Computed values

Within DFT-LDA, FeCrB8 [P2/m] (remark: doubtful: it includes the strain energy of another functional's geometry) is found to have an excess enthalpy over a mechanical mixture of Pnnm FeB4 and Pnnm CrB4 of -4.372 meV per atom.